First-principles data

With r²SCAN with HSE06 band edges, we obtain for a magnesium dopant on an indium site in double perovskite TaInSr2O6 (at the allowed chemical potentials that minimize its formation energy) a formation energy for EF in the middle of the band gap of -0.66 eV.
Calculations on the 197Au Mössbauer spectrum of tetragonal sodium gold carbide (NaAuC2) (P4/mmm) with DFT (r2SCAN) yield a nuclear quadrupole splitting of Au of -10.10 mm/s, an electric field gradient (EFG) Vzz at gold nuclei of -95.2 ×10²¹ V/m² and an asymmetry parameter η of the Au EFG tensor of 0.00.